formula  symmetry  theory  remark  result  measured
rhombohedral BeTe₂Zn  #160  r2SCAN and r2SCAN+rVV10  -  electronic contribution to the dielectric constant 7.34; ε_ion 1.95; refractive index 2.71; birefringence δ 0.024; normal-incidence reflectance below the band gap 0.212; electronic polarizability volume 16.4 Å³ per formula unit  -
monoclinic CuLa₂O₁₂Se₄  #14  HSE06  -  electronic contribution to the dielectric constant 3.27; refractive index 1.81; birefringence δ 0.098; normal-incidence reflectance below the band gap 0.083; electronic polarizability volume 30.8 Å³ per formula unit  -
CaSnO3  Imma  r²SCAN  -  electronic contribution to the dielectric constant 3.90; refractive index 1.98; birefringence δ 0.018; normal-incidence reflectance below the band gap 0.107; electronic polarizability volume 7.35 Å³ per formula unit; highest polar longitudinal optical phonon frequency 766 1/cm  -
orthorhombic Br₅Nd₃S₂  #62  r2SCAN and r2SCAN+rVV10  -  electronic contribution to the dielectric constant 4.95; ε_ion 8.32; refractive index 2.22; birefringence δ 0.083; normal-incidence reflectance below the band gap 0.144; electronic polarizability volume 37.6 Å³ per formula unit  -
KFe2Mo2O10H3  C2/m  r2SCAN+U and HSE06  has imaginary modes  electronic contribution to the dielectric constant 3.28; refractive index 1.81; birefringence δ 0.103; normal-incidence reflectance below the band gap 0.083; electronic polarizability volume 23.0 Å³ per formula unit; highest polar longitudinal optical phonon frequency 3585 1/cm  -
BeCdGe2P4  I-4  r²SCAN  -  electronic contribution to the dielectric constant 10.4; ε_ion 1.75; refractive index 3.22; birefringence δ 0.063; normal-incidence reflectance below the band gap 0.277; electronic polarizability volume 28.8 Å³ per formula unit  -
orthorhombic BCa₂ClN₂  #62  HSE06  -  electronic contribution to the dielectric constant 3.38; refractive index 1.84; birefringence δ 0.138; normal-incidence reflectance below the band gap 0.087; electronic polarizability volume 10.7 Å³ per formula unit  -
trigonal Ba₄LaNb₃O₁₅Ti  #156  HSE06  -  electronic contribution to the dielectric constant 4.59; refractive index 2.14; birefringence δ 0.131; normal-incidence reflectance below the band gap 0.132; electronic polarizability volume 43.3 Å³ per formula unit  -
Gd2Ge2O7  Fd-3m  HSE06  -  electronic contribution to the dielectric constant 4.06; refractive index 2.01; birefringence δ 0.000; normal-incidence reflectance below the band gap 0.113; electronic polarizability volume 15.1 Å³ per formula unit  Gd2Ge2O7 (phase not stated): refractive index 1.922
trigonal Br₃CsHg  #152  HSE06  -  electronic contribution to the dielectric constant 3.78; refractive index 1.95; birefringence δ 0.046; normal-incidence reflectance below the band gap 0.103; electronic polarizability volume 20.6 Å³ per formula unit  -
orthorhombic CaHf₂O₈Te  #65  HSE06  -  electronic contribution to the dielectric constant 3.76; refractive index 1.94; birefringence δ 0.108; normal-incidence reflectance below the band gap 0.102; electronic polarizability volume 17.3 Å³ per formula unit  -
rhombohedral Bi₆O₁₂W  #148  HSE06  -  electronic contribution to the dielectric constant 5.62; refractive index 2.37; birefringence δ 0.015; normal-incidence reflectance below the band gap 0.165; electronic polarizability volume 42.7 Å³ per formula unit  -
orthorhombic Ca₄NPSe  #63  HSE06  -  electronic contribution to the dielectric constant 6.07; refractive index 2.46; birefringence δ 0.075; normal-incidence reflectance below the band gap 0.179; electronic polarizability volume 23.9 Å³ per formula unit  -
Al2CO  I-42d  r²SCAN  -  electronic contribution to the dielectric constant 5.07; ε_ion 5.67; refractive index 2.25; birefringence δ 0.039; normal-incidence reflectance below the band gap 0.148; electronic polarizability volume 6.14 Å³ per formula unit  Al2CO (hexagonal, P63mc): refractive index 2.11 (at 589 nm, in the basal plane)
Ba5B4TeO14  P4/mnc  r²SCAN  -  electronic contribution to the dielectric constant 3.24; ε_ion 9.88; refractive index 1.80; birefringence δ 0.036; normal-incidence reflectance below the band gap 0.082; electronic polarizability volume 35.1 Å³ per formula unit  -
MgZn2O3  Imm2  HSE06  -  electronic contribution to the dielectric constant 3.37; refractive index 1.84; birefringence δ 0.015; normal-incidence reflectance below the band gap 0.087; electronic polarizability volume 7.47 Å³ per formula unit  -